[r2SCAN meta-GGA] Sr2MgZn in Fm-3m, cubic: calculated band gap = 0.00 eV
[HSE06 hybrid DFT] NiB4 in R-3m, rhombohedral, (11-20) face, 10.1-Å-thick slab: calculated band gap = 0.00 eV
[rSCAN] CdHgMg2SSe3 in Cm, monoclinic: calculated band gap = 1.04 eV
[HISS] MgBeSn2As4 in I-4, tetragonal, (100) face, 8.7-Å-thick slab: calculated band gap = 1.29 eV
[r2SCAN meta-GGA] Rb2TcBr2I4 in C2/m, monoclinic, (001) face, 12.6-Å-thick slab: calculated band gap = 0.00 eV
[PBEsol+SOC] V2MoMn in Fm-3m, (110) surface, 6.2 Å film: calculated band gap = 0.00 eV
[HSE06 hybrid DFT] La3Co2Ga3 in C2/m: calculated band gap = 0.00 eV
[HSE06 hybrid DFT] TiV5 in C2/m, (110) surface, 7.3 Å film: calculated band gap = 0.00 eV
[HSE06 hybrid DFT] Zr2InN, (11-20) film, about 10 Å thick (on the ordered crystal's own axes), with Al for the outermost In: calculated band gap = 0.00 eV
[HISS] NaCdAs in Pnma, orthorhombic: calculated band gap = 0.56 eV
[HSE06 hybrid DFT] HfPdNiAl in P-6m2, (11-20) surface, 10.4 Å film: calculated band gap = 0.00 eV
[PBEsol0] CsAu2P in Cmcm, orthorhombic: calculated band gap = 2.26 eV
[DFT (PBEsol)] Ti6In2O in Fm-3m, (111) surface, 19.1 Å film: calculated band gap = 0.00 eV
[HSE12s] Cu2Ni3Ge2 in R-3m, rhombohedral: calculated band gap = 0.00 eV
[HSE06 hybrid DFT] Pt2Pd7 in P-62m, hexagonal, (10-10) face, 19.7-Å-thick slab: calculated band gap = 0.00 eV
[HSE06 hybrid DFT] Rh3Cu in P-6m2, hexagonal, (11-20) face, 5.3-Å-thick slab: calculated band gap = 0.00 eV
[HSE12] RhPoBr in C2/m, monoclinic, isolated sheet, number of layers: 2: calculated band gap = 1.93 eV
[rVV10] AgS2 in Fmmm, orthorhombic, isolated sheet, 1L nanosheet: calculated band gap = 0.47 eV
[HISS] face-centered cubic zirconium, (110) face, 4.7-Å-thick slab: calculated band gap = 0.00 eV; vs measured: bulk Zr (hexagonal, P63/mmc): band gap 0 eV (a metal, no gap)
[rev-vdW-DF2] BaIn3Bi2 in C2/m: calculated band gap = 0.00 eV
[HISS] VZn8 in I4/mmm, tetragonal: calculated band gap = 0.00 eV
[DFT-LDA] BaPd2Ga in P63/mmc, hexagonal: calculated band gap = 0.00 eV
[r2SCAN+D3(BJ)+SOC] MgCdTeSe in Cc, monoclinic: calculated band gap = 1.87 eV
[HSE06 hybrid DFT] Pd4AgSn, (100)-oriented film, thickness: approx. 8 Å, indexing: ordered cell, substitution: Ni for outermost Pd: calculated band gap = 0.00 eV